Relaxed structures from a DFT study of RuCp2 adsorbed on Ru(0001) precovered with 3.8 CO per nm²

They can include metastable forms and reference structures, such as a clean host or a free molecule. Learned potentials proposed many of the starting structures, and made any amorphous part.

A slab (C16H10O6Ru101), relaxed in rev-vdW-DF2 with the first 50 atoms held:
133
Lattice="13.5531 0 0 -6.7765 11.7373 0 0 0 27.5" pbc="T T F"
Ru 0 1.565 6
Ru 2.711 1.565 6
Ru 5.421 1.565 6
Ru 8.132 1.565 6
Ru 10.842 1.565 6
Ru -1.355 3.912 6
Ru 1.355 3.912 6
Ru 4.066 3.912 6
Ru 6.777 3.912 6
Ru 9.487 3.912 6
Ru -2.711 6.26 6
Ru 0 6.26 6
Ru 2.711 6.26 6
Ru 5.421 6.26 6
Ru 8.132 6.26 6
Ru -4.066 8.607 6
Ru -1.355 8.607 6
Ru 1.355 8.607 6
Ru 4.066 8.607 6
Ru 6.776 8.607 6
Ru -5.421 10.955 6
Ru -2.711 10.955 6
Ru 0 10.955 6
Ru 2.711 10.955 6
Ru 5.421 10.955 6
Ru 1.355 0.782 8.138
Ru 4.066 0.782 8.138
Ru 6.777 0.782 8.138
Ru 9.487 0.782 8.138
Ru 12.198 0.782 8.138
Ru 0 3.13 8.138
Ru 2.711 3.13 8.138
Ru 5.421 3.13 8.138
Ru 8.132 3.13 8.138
Ru 10.843 3.13 8.138
Ru -1.355 5.477 8.138
Ru 1.355 5.477 8.138
Ru 4.066 5.477 8.138
Ru 6.777 5.477 8.138
Ru 9.487 5.477 8.138
Ru -2.711 7.825 8.138
Ru 0 7.825 8.138
Ru 2.711 7.825 8.138
Ru 5.421 7.825 8.138
Ru 8.132 7.825 8.138
Ru -4.066 10.172 8.138
Ru -1.355 10.172 8.138
Ru 1.355 10.172 8.138
Ru 4.066 10.172 8.138
Ru 6.777 10.172 8.138
Ru 8.135 1.547 10.262
Ru -0.001 1.564 10.276
Ru 2.693 1.572 10.268
Ru 5.438 1.573 10.263
Ru 10.841 1.574 10.283
Ru -1.364 3.91 10.258
Ru 1.37 3.92 10.259
Ru 4.063 3.893 10.263
Ru 6.758 3.924 10.265
Ru 9.496 3.914 10.271
Ru 8.131 6.242 10.258
Ru -2.72 6.264 10.281
Ru 0 6.252 10.281
Ru 2.702 6.268 10.273
Ru 5.435 6.271 10.265
Ru -4.065 8.614 10.258
Ru -1.349 8.613 10.28
Ru 1.363 8.602 10.261
Ru 4.054 8.603 10.281
Ru 6.775 8.607 10.274
Ru -2.711 10.944 10.272
Ru -5.41 10.952 10.278
Ru -0.015 10.964 10.258
Ru 2.717 10.953 10.28
Ru 5.42 10.956 10.287
Ru 1.383 0.794 12.317
Ru 6.772 0.786 12.323
Ru 9.466 0.801 12.314
Ru 2.714 3.135 12.324
Ru 5.42 3.127 12.319
Ru 10.837 3.152 12.327
Ru -1.368 5.504 12.331
Ru 1.356 5.501 12.329
Ru 6.774 5.466 12.324
Ru 9.512 5.461 12.33
Ru -2.686 7.82 12.333
Ru -0.016 7.802 12.332
Ru 2.691 7.809 12.332
Ru 5.405 7.797 12.316
Ru -4.038 10.16 12.324
Ru -1.376 10.159 12.331
Ru 6.795 10.163 12.344
Ru 12.192 0.789 12.369
Ru 4.065 10.176 12.373
Ru 4.063 0.781 12.468
Ru 8.134 3.123 12.468
Ru 0.003 3.167 12.464
Ru 4.072 5.477 12.47
Ru 8.156 7.792 12.458
Ru 1.326 10.161 12.461
C 3.977 0.744 14.345
C 8.2 3.093 14.347
C -0.017 3.348 14.327
C 4.084 5.541 14.349
C 8.168 7.511 14.311
C 1.041 10.102 14.313
C 13.259 0.097 14.692
C 11.823 0.352 14.736
C 5.381 9.745 14.68
C 6.694 10.392 14.669
C 4.363 10.791 14.729
H 0.494 0.839 14.823
H 5.204 8.677 14.811
H 7.647 9.904 14.857
H 3.311 10.638 14.949
H 11.351 1.307 14.954
O 3.894 0.712 15.506
O 8.259 3.063 15.508
O -0.048 3.405 15.492
O 4.099 5.606 15.511
O 8.144 7.378 15.471
O 0.911 10.075 15.473
Ru 5.645 10.93 16.517
H 7.46 9.389 18.197
H 0.905 0.356 18.26
H 4.829 8.76 18.293
C 5.245 9.764 18.311
C 6.638 10.097 18.266
C 6.755 11.526 18.293
C 12.208 0.338 18.356
H 11.957 1.396 18.372
C 4.498 10.988 18.368
H 3.415 11.075 18.401

A slab (C16H10O6Ru101), relaxed in rev-vdW-DF2 with the first 50 atoms held:
133
Lattice="13.5531 0 0 -6.7765 11.7373 0 0 0 27.5" pbc="T T F"
Ru 0 1.565 6
Ru 2.711 1.565 6
Ru 5.421 1.565 6
Ru 8.132 1.565 6
Ru 10.842 1.565 6
Ru -1.355 3.912 6
Ru 1.355 3.912 6
Ru 4.066 3.912 6
Ru 6.777 3.912 6
Ru 9.487 3.912 6
Ru -2.711 6.26 6
Ru 0 6.26 6
Ru 2.711 6.26 6
Ru 5.421 6.26 6
Ru 8.132 6.26 6
Ru -4.066 8.607 6
Ru -1.355 8.607 6
Ru 1.355 8.607 6
Ru 4.066 8.607 6
Ru 6.776 8.607 6
Ru -5.421 10.955 6
Ru -2.711 10.955 6
Ru 0 10.955 6
Ru 2.711 10.955 6
Ru 5.421 10.955 6
Ru 1.355 0.782 8.138
Ru 4.066 0.782 8.138
Ru 6.777 0.782 8.138
Ru 9.487 0.782 8.138
Ru 12.198 0.782 8.138
Ru 0 3.13 8.138
Ru 2.711 3.13 8.138
Ru 5.421 3.13 8.138
Ru 8.132 3.13 8.138
Ru 10.843 3.13 8.138
Ru -1.355 5.477 8.138
Ru 1.355 5.477 8.138
Ru 4.066 5.477 8.138
Ru 6.777 5.477 8.138
Ru 9.487 5.477 8.138
Ru -2.711 7.825 8.138
Ru 0 7.825 8.138
Ru 2.711 7.825 8.138
Ru 5.421 7.825 8.138
Ru 8.132 7.825 8.138
Ru -4.066 10.172 8.138
Ru -1.355 10.172 8.138
Ru 1.355 10.172 8.138
Ru 4.066 10.172 8.138
Ru 6.777 10.172 8.138
Ru 10.842 1.546 10.268
Ru -0.017 1.573 10.256
Ru 2.717 1.564 10.277
Ru 5.415 1.563 10.276
Ru 8.148 1.572 10.256
Ru -1.348 3.917 10.27
Ru 1.357 3.898 10.292
Ru 4.066 3.917 10.281
Ru 6.774 3.898 10.293
Ru 9.479 3.917 10.27
Ru -2.713 6.262 10.258
Ru -0.001 6.254 10.268
Ru 2.703 6.269 10.276
Ru 5.428 6.269 10.276
Ru 8.134 6.253 10.268
Ru -4.059 8.607 10.27
Ru -1.362 8.608 10.271
Ru 1.366 8.617 10.263
Ru 4.067 8.596 10.264
Ru 6.764 8.617 10.264
Ru -5.425 10.937 10.257
Ru 0.002 10.936 10.257
Ru -2.711 10.968 10.289
Ru 2.693 10.963 10.265
Ru 5.438 10.962 10.264
Ru 4.069 0.723 12.33
Ru 9.491 0.781 12.324
Ru 12.197 0.779 12.324
Ru -0.016 3.139 12.328
Ru 8.15 3.14 12.328
Ru -1.353 5.471 12.329
Ru 1.325 5.486 12.314
Ru 6.809 5.486 12.313
Ru 9.485 5.468 12.331
Ru -2.707 7.827 12.331
Ru 2.723 7.836 12.319
Ru 5.412 7.835 12.32
Ru -4.049 10.161 12.328
Ru -1.371 10.165 12.329
Ru 1.358 10.168 12.324
Ru 6.776 10.168 12.324
Ru 2.706 3.144 12.354
Ru 5.427 3.143 12.352
Ru 4.067 5.502 12.393
Ru 1.342 0.762 12.465
Ru 6.797 0.76 12.468
Ru 10.846 3.13 12.468
Ru 0.004 7.817 12.474
Ru 8.134 7.818 12.475
Ru 4.068 10.171 12.464
C 1.329 0.676 14.335
C 6.824 0.679 14.338
C 10.85 3.091 14.35
C 0.138 7.769 14.347
C 8.025 7.764 14.349
C 4.079 10.129 14.346
C 4.061 2.751 14.6
H 4.055 1.669 14.747
C 2.876 3.619 14.656
C 5.255 3.605 14.655
C 3.343 5.01 14.697
C 4.805 5.001 14.695
H 1.863 3.295 14.887
H 6.265 3.27 14.884
H 2.715 5.87 14.921
H 5.444 5.854 14.916
O 1.359 0.665 15.501
O 6.804 0.672 15.504
O 10.854 3.074 15.512
O 0.24 7.716 15.506
O 7.94 7.708 15.508
O 4.085 10.093 15.507
Ru 4.07 3.898 16.48
H 3.402 1.589 18.123
H 5.964 2.473 18.166
C 3.72 2.626 18.204
C 5.075 3.095 18.231
H 1.768 3.747 18.275
C 2.855 3.768 18.283
C 5.049 4.525 18.321
C 3.675 4.94 18.351
H 5.915 5.181 18.353
H 3.319 5.965 18.404

A slab (C16H10O6Ru101), relaxed in rev-vdW-DF2 with the first 50 atoms held:
133
Lattice="13.5531 0 0 -6.7765 11.7373 0 0 0 27.5" pbc="T T F"
Ru 0 1.565 6
Ru 2.711 1.565 6
Ru 5.421 1.565 6
Ru 8.132 1.565 6
Ru 10.842 1.565 6
Ru -1.355 3.912 6
Ru 1.355 3.912 6
Ru 4.066 3.912 6
Ru 6.777 3.912 6
Ru 9.487 3.912 6
Ru -2.711 6.26 6
Ru 0 6.26 6
Ru 2.711 6.26 6
Ru 5.421 6.26 6
Ru 8.132 6.26 6
Ru -4.066 8.607 6
Ru -1.355 8.607 6
Ru 1.355 8.607 6
Ru 4.066 8.607 6
Ru 6.776 8.607 6
Ru -5.421 10.955 6
Ru -2.711 10.955 6
Ru 0 10.955 6
Ru 2.711 10.955 6
Ru 5.421 10.955 6
Ru 1.355 0.782 8.138
Ru 4.066 0.782 8.138
Ru 6.777 0.782 8.138
Ru 9.487 0.782 8.138
Ru 12.198 0.782 8.138
Ru 0 3.13 8.138
Ru 2.711 3.13 8.138
Ru 5.421 3.13 8.138
Ru 8.132 3.13 8.138
Ru 10.843 3.13 8.138
Ru -1.355 5.477 8.138
Ru 1.355 5.477 8.138
Ru 4.066 5.477 8.138
Ru 6.777 5.477 8.138
Ru 9.487 5.477 8.138
Ru -2.711 7.825 8.138
Ru 0 7.825 8.138
Ru 2.711 7.825 8.138
Ru 5.421 7.825 8.138
Ru 8.132 7.825 8.138
Ru -4.066 10.172 8.138
Ru -1.355 10.172 8.138
Ru 1.355 10.172 8.138
Ru 4.066 10.172 8.138
Ru 6.777 10.172 8.138
Ru 8.134 1.547 10.266
Ru 0.001 1.564 10.275
Ru 2.693 1.57 10.267
Ru 5.439 1.572 10.264
Ru 10.838 1.576 10.278
Ru -1.362 3.91 10.258
Ru 1.371 3.921 10.258
Ru 4.065 3.892 10.264
Ru 6.76 3.924 10.264
Ru 9.497 3.916 10.27
Ru 8.13 6.244 10.259
Ru -2.719 6.264 10.28
Ru 0.001 6.251 10.281
Ru 2.704 6.266 10.272
Ru 5.436 6.271 10.262
Ru -4.065 8.616 10.261
Ru -1.349 8.612 10.281
Ru 1.362 8.602 10.259
Ru 4.057 8.605 10.284
Ru 6.775 8.613 10.28
Ru -5.411 10.95 10.279
Ru -2.713 10.943 10.273
Ru -0.016 10.964 10.258
Ru 2.712 10.954 10.276
Ru 5.421 10.954 10.287
Ru 1.388 0.784 12.319
Ru 6.774 0.781 12.324
Ru 9.462 0.795 12.315
Ru 12.195 0.8 12.346
Ru 2.721 3.133 12.322
Ru 5.425 3.126 12.319
Ru 10.841 3.158 12.323
Ru -1.364 5.498 12.331
Ru 1.356 5.503 12.33
Ru 6.776 5.468 12.324
Ru 9.511 5.462 12.33
Ru -2.681 7.817 12.333
Ru -0.016 7.799 12.332
Ru 2.697 7.804 12.327
Ru 5.41 7.797 12.313
Ru -4.043 10.16 12.332
Ru -1.375 10.159 12.33
Ru 4.067 10.165 12.373
Ru 6.776 10.164 12.367
Ru 4.066 0.781 12.468
Ru 8.137 3.124 12.47
Ru 0.018 3.162 12.46
Ru 4.075 5.476 12.469
Ru 8.157 7.8 12.46
Ru 1.323 10.15 12.464
C 4.015 0.753 14.348
C 8.234 3.048 14.345
C 0.224 3.304 14.317
C 4.068 5.531 14.349
C 8.31 7.545 14.311
C 1.182 9.994 14.324
C 11.989 0.613 14.672
C 4.701 10.04 14.738
C 6.162 10.182 14.712
C 4.125 11.38 14.71
C 6.475 11.608 14.659
H 0.69 0.309 14.786
H 11.876 1.677 14.866
H 6.872 9.389 14.932
H 3.075 11.631 14.855
H 4.164 9.119 14.954
O 3.958 0.727 15.509
O 8.318 2.98 15.504
O 0.332 3.341 15.479
O 4.066 5.586 15.51
O 8.375 7.422 15.47
O 1.151 9.908 15.488
Ru 5.368 11.166 16.515
H -0.991 1.765 18.207
C 11.083 0.069 18.306
H 10.122 0.577 18.285
C 12.371 0.696 18.27
C 6.592 11.405 18.3
H -5.885 11.559 18.273
H 6.396 9.161 18.375
H 3.726 9.632 18.375
C 5.92 10.138 18.354
C 4.509 10.387 18.357

A slab (C16H10O6Ru101), relaxed in rev-vdW-DF2 with the first 50 atoms held:
133
Lattice="13.5531 0 0 -6.7765 11.7373 0 0 0 27.5" pbc="T T F"
Ru 0 1.565 6
Ru 2.711 1.565 6
Ru 5.421 1.565 6
Ru 8.132 1.565 6
Ru 10.842 1.565 6
Ru -1.355 3.912 6
Ru 1.355 3.912 6
Ru 4.066 3.912 6
Ru 6.777 3.912 6
Ru 9.487 3.912 6
Ru -2.711 6.26 6
Ru 0 6.26 6
Ru 2.711 6.26 6
Ru 5.421 6.26 6
Ru 8.132 6.26 6
Ru -4.066 8.607 6
Ru -1.355 8.607 6
Ru 1.355 8.607 6
Ru 4.066 8.607 6
Ru 6.776 8.607 6
Ru -5.421 10.955 6
Ru -2.711 10.955 6
Ru 0 10.955 6
Ru 2.711 10.955 6
Ru 5.421 10.955 6
Ru 1.355 0.782 8.138
Ru 4.066 0.782 8.138
Ru 6.777 0.782 8.138
Ru 9.487 0.782 8.138
Ru 12.198 0.782 8.138
Ru 0 3.13 8.138
Ru 2.711 3.13 8.138
Ru 5.421 3.13 8.138
Ru 8.132 3.13 8.138
Ru 10.843 3.13 8.138
Ru -1.355 5.477 8.138
Ru 1.355 5.477 8.138
Ru 4.066 5.477 8.138
Ru 6.777 5.477 8.138
Ru 9.487 5.477 8.138
Ru -2.711 7.825 8.138
Ru 0 7.825 8.138
Ru 2.711 7.825 8.138
Ru 5.421 7.825 8.138
Ru 8.132 7.825 8.138
Ru -4.066 10.172 8.138
Ru -1.355 10.172 8.138
Ru 1.355 10.172 8.138
Ru 4.066 10.172 8.138
Ru 6.777 10.172 8.138
Ru 8.134 1.548 10.263
Ru -0.001 1.555 10.268
Ru 2.693 1.577 10.261
Ru 5.438 1.578 10.264
Ru 10.841 1.575 10.277
Ru -1.361 3.916 10.27
Ru 1.372 3.918 10.258
Ru 4.067 3.9 10.268
Ru 6.761 3.926 10.262
Ru 9.496 3.916 10.27
Ru -2.708 6.254 10.272
Ru -0.011 6.255 10.279
Ru 2.708 6.268 10.272
Ru 5.43 6.259 10.278
Ru 8.139 6.251 10.27
Ru -4.071 8.614 10.255
Ru -1.344 8.62 10.256
Ru 1.362 8.603 10.269
Ru 4.053 8.604 10.268
Ru 6.783 8.606 10.286
Ru -2.708 10.937 10.258
Ru -5.409 10.966 10.289
Ru -0.017 10.967 10.268
Ru 2.716 10.959 10.278
Ru 5.422 10.954 10.287
Ru 1.365 0.789 12.321
Ru 6.771 0.791 12.322
Ru 9.494 0.802 12.326
Ru 12.19 0.804 12.334
Ru 2.714 3.134 12.324
Ru 5.419 3.132 12.323
Ru 10.844 3.13 12.335
Ru -1.349 5.481 12.336
Ru 1.349 5.493 12.327
Ru 6.801 5.486 12.334
Ru 9.483 5.479 12.334
Ru 0.013 7.81 12.325
Ru 2.67 7.803 12.327
Ru 5.453 7.817 12.342
Ru 8.16 7.797 12.316
Ru -4.059 10.171 12.316
Ru -1.362 10.172 12.323
Ru 4.061 10.185 12.352
Ru 6.807 10.17 12.366
Ru 4.064 0.781 12.46
Ru 0.005 3.135 12.476
Ru 8.136 3.128 12.467
Ru 4.067 5.476 12.478
Ru -2.705 7.825 12.472
Ru 1.33 10.178 12.462
C 4 0.739 14.34
C 8.16 3.097 14.349
C 1.069 10.268 14.317
C 0.002 3.106 14.351
C 4.082 5.503 14.351
C -2.761 7.869 14.351
H 5.596 8.117 14.396
C 5.584 9.24 14.369
C 4.394 10.044 14.707
C 6.764 10.061 14.728
H 3.383 9.65 14.788
H 7.785 9.694 14.826
C 4.849 11.322 15.22
C 6.28 11.329 15.239
H 10.977 0.404 15.524
O 3.946 0.707 15.501
O -0.009 3.059 15.515
O 8.184 3.074 15.511
O 4.106 5.552 15.516
O -2.814 7.9 15.513
O 0.946 10.322 15.476
H 0.132 0.419 15.561
Ru 5.555 9.724 16.537
H 5.332 6.936 17.437
C 5.435 7.948 17.821
H 7.665 8.238 17.925
H 3.297 8.618 18.031
C 6.665 8.638 18.076
C 4.357 8.839 18.133
C 6.349 9.954 18.549
C 4.919 10.078 18.583
H 7.065 10.722 18.828
H 4.36 10.957 18.892

A slab (C16H10O6Ru101), relaxed in rev-vdW-DF2 with the first 50 atoms held:
133
Lattice="13.5531 0 0 -6.7765 11.7373 0 0 0 27.5" pbc="T T F"
Ru 0 1.565 6
Ru 2.711 1.565 6
Ru 5.421 1.565 6
Ru 8.132 1.565 6
Ru 10.842 1.565 6
Ru -1.355 3.912 6
Ru 1.355 3.912 6
Ru 4.066 3.912 6
Ru 6.777 3.912 6
Ru 9.487 3.912 6
Ru -2.711 6.26 6
Ru 0 6.26 6
Ru 2.711 6.26 6
Ru 5.421 6.26 6
Ru 8.132 6.26 6
Ru -4.066 8.607 6
Ru -1.355 8.607 6
Ru 1.355 8.607 6
Ru 4.066 8.607 6
Ru 6.776 8.607 6
Ru -5.421 10.955 6
Ru -2.711 10.955 6
Ru 0 10.955 6
Ru 2.711 10.955 6
Ru 5.421 10.955 6
Ru 1.355 0.782 8.138
Ru 4.066 0.782 8.138
Ru 6.777 0.782 8.138
Ru 9.487 0.782 8.138
Ru 12.198 0.782 8.138
Ru 0 3.13 8.138
Ru 2.711 3.13 8.138
Ru 5.421 3.13 8.138
Ru 8.132 3.13 8.138
Ru 10.843 3.13 8.138
Ru -1.355 5.477 8.138
Ru 1.355 5.477 8.138
Ru 4.066 5.477 8.138
Ru 6.777 5.477 8.138
Ru 9.487 5.477 8.138
Ru -2.711 7.825 8.138
Ru 0 7.825 8.138
Ru 2.711 7.825 8.138
Ru 5.421 7.825 8.138
Ru 8.132 7.825 8.138
Ru -4.066 10.172 8.138
Ru -1.355 10.172 8.138
Ru 1.355 10.172 8.138
Ru 4.066 10.172 8.138
Ru 6.777 10.172 8.138
Ru -1.362 3.913 10.249
Ru 0.003 1.555 10.262
Ru 2.694 1.573 10.257
Ru 5.436 1.572 10.269
Ru 8.134 1.554 10.288
Ru 10.842 1.575 10.277
Ru 1.368 3.919 10.26
Ru 4.057 3.9 10.259
Ru 6.761 3.923 10.265
Ru 9.494 3.908 10.279
Ru 0 6.248 10.286
Ru -2.716 6.264 10.281
Ru 2.705 6.262 10.272
Ru 5.434 6.267 10.255
Ru 8.139 6.251 10.276
Ru -4.061 8.607 10.261
Ru -1.35 8.613 10.282
Ru 1.363 8.601 10.26
Ru 4.057 8.599 10.268
Ru 6.769 8.605 10.275
Ru -2.71 10.948 10.269
Ru -5.41 10.954 10.272
Ru -0.009 10.959 10.255
Ru 2.711 10.957 10.258
Ru 5.416 10.958 10.289
Ru 1.347 0.76 12.328
Ru 12.194 0.768 12.335
Ru 2.718 3.13 12.323
Ru 5.408 3.142 12.32
Ru 10.876 3.118 12.326
Ru -1.335 5.492 12.32
Ru 1.354 5.495 12.331
Ru 6.78 5.456 12.326
Ru -2.679 7.83 12.338
Ru -0.015 7.807 12.331
Ru 2.711 7.812 12.33
Ru 5.385 7.844 12.331
Ru -4.045 10.177 12.329
Ru -1.372 10.156 12.329
Ru 4.085 10.182 12.331
Ru 6.746 10.202 12.341
Ru 6.762 0.769 12.386
Ru 9.53 0.763 12.404
Ru 8.116 3.141 12.377
Ru 9.486 5.465 12.401
Ru 8.11 7.853 12.418
Ru 4.063 0.782 12.459
Ru 0.005 3.125 12.466
Ru 4.085 5.474 12.473
Ru 1.358 10.135 12.453
C 8.165 1.627 13.774
H 9.98 4.595 14.193
C 7.731 8.445 14.18
C 4.101 0.798 14.345
C 0.223 3.072 14.331
C 1.35 9.997 14.336
C 4.166 5.467 14.354
C 9.446 5.433 14.747
O 8.106 1.538 14.97
H 7.424 4.48 15.144
H -2.371 6.791 15.278
O 7.5 8.801 15.266
C 8.19 5.195 15.441
O 4.129 0.808 15.504
O 0.379 3.029 15.483
O 4.232 5.461 15.514
C -3.364 6.413 15.521
O 1.347 9.919 15.492
H 11.222 2.171 16.118
C 8.141 6.075 16.562
C 9.366 6.819 16.613
Ru 9.818 4.676 16.784
C 10.887 2.759 16.97
H 8.816 1.969 17.322
H 7.308 6.171 17.254
H -0.905 4.096 17.379
H -3.935 7.576 17.35
C 9.611 2.651 17.608
C -1.915 3.787 17.629
C 9.569 3.616 18.666
C 10.822 4.317 18.68
H 8.734 3.785 19.341
H -2.449 5.109 19.369
